Calculations on Mg2OsAg (Fm-3m) with r2SCAN, intrinsic part, bands filled at 300 K yield a r2SCAN spin Hall conductivity with spin polarization parallel to the spin current of 0 ħ/e S/cm and a spin-Hall conductivity (SHC) at the r²SCAN level of 1181 ħ/e S/cm. Calculations on Pd8Ge (I4/mmm) with r2SCAN, intrinsic part, bands filled at 300 K yield a r2SCAN spin Hall conductivity with spin polarization parallel to the spin current of 93 ħ/e S/cm and a spin-Hall conductivity (SHC) at the r²SCAN level of 621 ħ/e S/cm. Calculations on W5Mo (Cmmm) with r2SCAN, intrinsic part, bands filled at 300 K yield a r2SCAN spin Hall conductivity with spin polarization parallel to the spin current of 129 ħ/e S/cm and a spin-Hall conductivity (SHC) at the r²SCAN level of -814 ħ/e S/cm. Calculations on Ta4WSb3As (Cm) with r2SCAN, intrinsic part, bands filled at 300 K yield a r2SCAN spin Hall conductivity with spin polarization parallel to the spin current of 297 ħ/e S/cm and a spin-Hall conductivity (SHC) at the r²SCAN level of -607 ħ/e S/cm.